Simulation summary

1. Ba5Pt2Ag (space group I4/mcm): r2SCAN meta-GGA interband part of Im ε(ω) at a photon energy of 3 eV 6.2, interband part of Im ε(ω) at a photon energy of 5 eV 3.5
2. Ir2 Ta1 Ti3 (space group P4/mmm): r2SCAN meta-GGA interband part of Im ε(ω) at a photon energy of 3 eV 18, interband part of Im ε(ω) at a photon energy of 5 eV 13
3. Ca1 Ge1 Rh1 (space group P21/c): r2SCAN meta-GGA interband part of Im ε(ω) at a photon energy of 0.5 eV 45, interband part of Im ε(ω) at a photon energy of 0.75 eV 38, interband part of Im ε(ω) at a photon energy of 1 eV 35, interband part of Im ε(ω) at a photon energy of 1.25 eV 24, interband part of Im ε(ω) at a photon energy of 1.5 eV 19, interband part of Im ε(ω) at a photon energy of 2 eV 14
4. FePt2Ag (space group R-3m): r2SCAN meta-GGA interband part of Im ε(ω) at a photon energy of 3 eV 12, interband part of Im ε(ω) at a photon energy of 5 eV 5.6
5. Al2 Ca1 Ga4 (space group Cmcm): r2SCAN meta-GGA interband part of Im ε(ω) at a photon energy of 3 eV 23, interband part of Im ε(ω) at a photon energy of 5 eV 6.1
6. Au1 Ge4 Pt3 Sr2 (space group P-4m2): r2SCAN meta-GGA interband part of Im ε(ω) at a photon energy of 0.5 eV 52, interband part of Im ε(ω) at a photon energy of 0.75 eV 44, interband part of Im ε(ω) at a photon energy of 1 eV 38, interband part of Im ε(ω) at a photon energy of 1.25 eV 24, interband part of Im ε(ω) at a photon energy of 1.5 eV 20, interband part of Im ε(ω) at a photon energy of 2 eV 12
7. Ga1 Ge1 La1 (space group Cc): r2SCAN meta-GGA interband part of Im ε(ω) at a photon energy of 3 eV 16, interband part of Im ε(ω) at a photon energy of 5 eV 11
8. Lu2 Os1 Pd1 (space group P4/mmm): r2SCAN meta-GGA interband part of Im ε(ω) at a photon energy of 0.5 eV 61, interband part of Im ε(ω) at a photon energy of 0.75 eV 44, interband part of Im ε(ω) at a photon energy of 1 eV 36, interband part of Im ε(ω) at a photon energy of 1.25 eV 20, interband part of Im ε(ω) at a photon energy of 1.5 eV 18, interband part of Im ε(ω) at a photon energy of 2 eV 19
9. In4 Mg1 Pd2 (space group R-3m): r2SCAN meta-GGA interband part of Im ε(ω) at a photon energy of 0.5 eV 94, interband part of Im ε(ω) at a photon energy of 0.75 eV 54, interband part of Im ε(ω) at a photon energy of 1 eV 34, interband part of Im ε(ω) at a photon energy of 1.25 eV 27, interband part of Im ε(ω) at a photon energy of 1.5 eV 18, interband part of Im ε(ω) at a photon energy of 2 eV 8.4
10. HfZrIrCu (space group F-43m): r2SCAN meta-GGA interband part of Im ε(ω) at a photon energy of 3 eV 6.8, interband part of Im ε(ω) at a photon energy of 5 eV 13
11. Ir2 La3 Rh7 (space group R-3m): r2SCAN meta-GGA interband part of Im ε(ω) at a photon energy of 3 eV 17, interband part of Im ε(ω) at a photon energy of 5 eV 9.5
12. Al3 Ba2 Ge4 Mg1 (space group P-4m2): r2SCAN meta-GGA interband part of Im ε(ω) at a photon energy of 3 eV 21, interband part of Im ε(ω) at a photon energy of 5 eV 6.0
13. Ga7 Pt4 Y3 (space group C2/m): r2SCAN meta-GGA interband part of Im ε(ω) at a photon energy of 3 eV 11, interband part of Im ε(ω) at a photon energy of 5 eV 8.1
14. Ca3 Ga9 Zn2 (space group Immm): r2SCAN meta-GGA interband part of Im ε(ω) at a photon energy of 3 eV 18, interband part of Im ε(ω) at a photon energy of 5 eV 5.3
15. NaYCu2Sb2 (space group P-3m1): r2SCAN meta-GGA interband part of Im ε(ω) at a photon energy of 3 eV 12, interband part of Im ε(ω) at a photon energy of 5 eV 9.8
16. Ga2 Rh1 Sr6 (space group P-62m): r2SCAN meta-GGA interband part of Im ε(ω) at a photon energy of 3 eV 6.2, interband part of Im ε(ω) at a photon energy of 5 eV 3.9
17. CaPt3In2 (space group P6/mmm): r2SCAN meta-GGA interband part of Im ε(ω) at a photon energy of 0.5 eV 19, interband part of Im ε(ω) at a photon energy of 0.75 eV 39, interband part of Im ε(ω) at a photon energy of 1 eV 45, interband part of Im ε(ω) at a photon energy of 1.25 eV 24, interband part of Im ε(ω) at a photon energy of 1.5 eV 19, interband part of Im ε(ω) at a photon energy of 2 eV 14
18. YNi4Zn (space group Cmmm): r2SCAN meta-GGA interband part of Im ε(ω) at a photon energy of 3 eV 10, interband part of Im ε(ω) at a photon energy of 5 eV 6.2
19. In2 Y1 Zn9 (space group R-3m): r2SCAN meta-GGA interband part of Im ε(ω) at a photon energy of 0.5 eV 156, interband part of Im ε(ω) at a photon energy of 0.75 eV 119, interband part of Im ε(ω) at a photon energy of 1 eV 76, interband part of Im ε(ω) at a photon energy of 1.25 eV 52, interband part of Im ε(ω) at a photon energy of 1.5 eV 46, interband part of Im ε(ω) at a photon energy of 2 eV 32
20. Mg5 Y1 (space group P-62m): r2SCAN meta-GGA interband part of Im ε(ω) at a photon energy of 0.5 eV 95, interband part of Im ε(ω) at a photon energy of 0.75 eV 71, interband part of Im ε(ω) at a photon energy of 1 eV 46, interband part of Im ε(ω) at a photon energy of 1.25 eV 37, interband part of Im ε(ω) at a photon energy of 1.5 eV 30, interband part of Im ε(ω) at a photon energy of 2 eV 22
21. Ag3 Al4 Ca2 In1 (space group P-4m2): r2SCAN meta-GGA interband part of Im ε(ω) at a photon energy of 0.5 eV 84, interband part of Im ε(ω) at a photon energy of 0.75 eV 33, interband part of Im ε(ω) at a photon energy of 1 eV 18, interband part of Im ε(ω) at a photon energy of 1.25 eV 13, interband part of Im ε(ω) at a photon energy of 1.5 eV 13, interband part of Im ε(ω) at a photon energy of 2 eV 14
22. Cu6 Ni2 Pd1 (space group P-6m2): r2SCAN meta-GGA interband part of Im ε(ω) at a photon energy of 3 eV 9.4, interband part of Im ε(ω) at a photon energy of 5 eV 6.9
23. Bi4 Ca1 Pd3 Sr2 (space group P-4m2): r2SCAN+rVV10 interband part of Im ε(ω) at a photon energy of 3 eV 11, interband part of Im ε(ω) at a photon energy of 5 eV 6.2
24. Cu1 La2 Pt1 (space group Amm2): r2SCAN meta-GGA interband part of Im ε(ω) at a photon energy of 3 eV 11, interband part of Im ε(ω) at a photon energy of 5 eV 7.1